crystal & system & functional & remark & result \\
\hline
α-cristobalite SiO2(101) with 4.9 single silanols per nm² & band of the antisymmetric Hf-O stretch of OH bonded to Hf (mixed with the bend of OH bonded to Hf; one mode per cell) at the reacting site before the step O-Hf(C5H5)(OH)2* + H2O → O-Hf(OH)3* + CpH (earlier: HfCp(NMe2)3 binds at O-H and loses NMe2 as HNMe2, then H2O replaces the grafted group's NMe2 with OH, releasing HNMe2 (twice)), 1.6 nm² cell & rev-vdW-DF2 & not checked against measurements & out-of-plane IR intensity per cell 0.9 km/mol \\
Si-Br hydrolysis of Si(SiH$_{3}$)$_{3}$-Br by H2O (halogen-etched Si cluster model, aqueous) & +6 explicit H2O, pure H2O, associative & PBE0-D3(BJ)/SMD//B3LYP-D4 & this method missed its lab check & ΔG(separated reactants → reactant complex) at 25 °C 26.3 kJ/mol; Gibbs free energy change for forming the intermediate adduct from the separated reactants at 25 °C 8.9 kJ/mol; Gibbs energy of the Si–Br cleavage/H-transfer transition state TS2 at 25 °C relative to the reactants at infinite separation 7.7 kJ/mol; G(product complex) − G(separated reactants) at 25 °C -17.5 kJ/mol \\